Computed values

According to DFT-PBEsol, a neutral P vacancy (site 1 of 5) in InAl6P5As2 in Imm2 (28-atom cell, from the pure elements) has a formation energy of 3.9 eV.
At the LAK level, a Ge_Si⁰ center (site 1 of 5) in triclinic GeSi in P1 (30-atom cell, Ge-rich) (remark: doubtful: it includes the strain energy of another functional's geometry) shows a formation energy of 0.2 eV.
According to r2SCAN+rVV10, a V_Zn⁰ center (site 1 of 2) in monoclinic Cd₂MgTe₅Zn₂ in Cm (30-atom cell, from the pure elements) (remark: doubtful) has a formation energy of 2.8 eV.
At the DFT (LDA) level, a neutral In-on-Sc antisite (site 2 of 2) in Sc3In2N5 in Immm (30-atom cell, from the pure elements) (remark: doubtful: it includes the strain energy of another functional's geometry) shows a formation energy of 5.0 eV.
According to PET-OMat-S (machine-learned potential), a Sn_Ge⁰ center (6-fold site) in trigonal Ge₂SeSnTe₂ in P3m1 (24-atom cell, from the pure elements) has a formation energy of -0.4 eV.
At the DFT-PBEsol level, an As_In⁰ center (next to 1 As and 3 P) in monoclinic As₄Ga₃In₂P in Cm (30-atom cell, from the pure elements) shows a formation energy of 1.7 eV.
At the PET-OMat-S (machine-learned potential) level, a neutral Te-on-Se antisite in HgCdSeTe in R3m (28-atom cell, from the pure elements) shows a formation energy of 0.1 eV.
According to DFT-PBE, a Ga_In⁰ center (site 1 of 2) in trigonal GaIn₂Sb₃ in P3m1 (24-atom cell, from the pure elements) has a formation energy of -0.1 eV.
At the DFT-r2SCAN level, a neutral Ga-on-Al antisite in Ga2AlAs3 in P21 (24-atom cell, from the pure elements) shows a formation energy of 0.4 eV.
According to PET-OMat-S (machine-learned potential), a neutral C-on-Si antisite (next to 1 C) in Si3CGe2 in P3m1 (24-atom cell, from the pure elements) has a formation energy of 1.2 eV.
According to DFT-PBEsol, a neutral Ge vacancy (site 1 of 2) in HfSnGe2O8 in C2 (24-atom cell, from the pure elements) (remark: doubtful: it relaxed to a cell whose proportions differ from the given one's by over 8%) has a formation energy of 10.8 eV.
At the PET-OMat-S (machine-learned potential) level, a neutral Ti vacancy in TiNbSi4 in F222 (36-atom cell, from the pure elements) shows a formation energy of 4.1 eV.